Computed values

InGaZnO4 (indium gallium zinc oxide) (P2/m), Li_Zn-Si_Ga complex, Ga and Zn ordered in rows, charge 0, atom: Si with 4 O at 1.64 to 1.68 Å, part of the defect by r2SCAN meta-GGA → net Bader charge on Si in the ground state 3.20 e
alpha-quartz SiO2 (P3221), B on Si's site next to P on Si's site, charge +1, spin 1/2, about C1 symmetry, nucleus: Si with 4 O at 1.59 to 1.67 Å, 1.67 Å from the atom with the most spin by HSE06 hybrid DFT (remark: the isotropic part lacks core polarization) → isotropic ²⁹Si hyperfine parameter A_iso 18.4 MHz, anisotropic ²⁹Si hyperfine constant b (A∥ = a + 2b) -0.66 MHz